{"formula": "Sr3NbN3", "sg": "Cmcm", "case": "in the Ca3NbN3 lattice", "xc": "vdW-DF-cx", "remark": "doubtful", "hole mass (harmonic mean over directions) [m_e]": 1.414}
{"formula": "Cu3NbO4", "sg": "I-42m", "xc": "mBJ", "remark": "doubtful", "hole mass (harmonic mean over directions) [m_e]": 3.334}
{"formula": "RbAlPH", "sg": "P6_3mc", "xc": "HLE17", "hole mass (harmonic mean over directions) [m_e]": 0.543}
{"formula": "ZnGeF6", "sg": "P-31c", "xc": "PBEsol", "remark": "doubtful: two programs disagree under PBEsol", "hole mass (harmonic mean over directions) [m_e]": 4.828}